First-principles data

| crystal | symmetry | system | method | remark | result |
|---|---|---|---|---|---|
| Ge3Si3C2 | Pmm2 | B_Ge defect (site 5 of 6), 16.7% B | GFN1-xTB (tight binding) | - | average DOS within approximately ±0.4 eV of the Fermi level 0.162 states/eV per atom |
| Cr2SeTe | P-3m1 | Se_Te^× defect, 32-atom cell | DFT (PBE) | - | average DOS within approximately ±0.4 eV of the Fermi level 0.536 states/eV per atom; spin polarization P close to the Fermi level 62.14 %; total magnetization of the cell 62.93 Bohr magnetons; largest atomic spin magnetic moment 3.675 Bohr magnetons |
| NiSi2 (nickel disilicide) | Fm-3m | Si_Ni^× defect, 24-atom cell | AM05 | - | average DOS within approximately ±0.4 eV of the Fermi level 0.283 states/eV per atom |
| CSi3 | R-3m | H substituting for C, 1 in 8 | DFT (r2SCAN) | doubtful | average DOS within approximately ±0.4 eV of the Fermi level 0.169 states/eV per atom |
| NbSiC2 | P3m1 | Zr_Nb defect (site 2 of 3), 1 in 9 | DFT (PBEsol) | - | average DOS within approximately ±0.4 eV of the Fermi level 0.350 states/eV per atom |
| AcN (actinium nitride) | P63mc | C_N defect, 1 in 24 | r²SCAN+D3(BJ) | - | average DOS within approximately ±0.4 eV of the Fermi level 0.191 states/eV per atom |
| Fe7Co | Im-3m | Zn_Fe defect (next to 8 Fe), 14.3% Zn | DFT (PBEsol) | doubtful | average DOS within approximately ±0.4 eV of the Fermi level 0.662 states/eV per atom; total magnetization of the cell 16.48 Bohr magnetons |
| HfTiSi2 | P21/m | As_Si defect (next to 4 Hf, 2 Si and 3 Ti), 1 in 16 | DFT (r2SCAN) | doubtful: the average over energy may be far from the value at the Fermi level itself, and can even change the other way | average DOS within approximately ±0.4 eV of the Fermi level 0.343 states/eV per atom |
| TiPdGe | P31m | v_Ge^× defect (next to 6 Pd and 3 Ti), 27-atom cell | DFT (PBE) | - | average DOS within approximately ±0.4 eV of the Fermi level 0.676 states/eV per atom |
| SnGeSi | P3m1 | - | DFT (r2SCAN) | - | average DOS within approximately ±0.4 eV of the Fermi level 0.061 states/eV per atom |
| Al4N3P | P3m1 | S substituting for P, 1 in 4 | r²SCAN+SOC | - | average DOS within approximately ±0.4 eV of the Fermi level 0.105 states/eV per atom |
| double perovskite strontium copper tungstate | - | - | DFT (PBE) | doubtful | average DOS within approximately ±0.4 eV of the Fermi level 0.131 states/eV per atom; spin polarization P close to the Fermi level -37.42 % |
| CuO (copper(II) oxide) | P42/mmc | Cl_O defect, under +1% of biaxial strain in the (001) plane, 12.5% Cl | DFT (PBE) | - | average DOS within approximately ±0.4 eV of the Fermi level 0.611 states/eV per atom |
| Ge5C3 | Cm | As substituting for C (site 2 of 3), 11.1% As | optB88-vdW | - | average DOS within approximately ±0.4 eV of the Fermi level 0.173 states/eV per atom |
| LuLaPt2Bi2 | R3m | Pb substituting for Bi (4-fold site), 25% Pb | DFT (PBE) | doubtful | average DOS within approximately ±0.4 eV of the Fermi level 0.307 states/eV per atom |
| Mo2CrWB16 | P-1 | - | DFT (PBE) | - | average DOS within approximately ±0.4 eV of the Fermi level 0.113 states/eV per atom |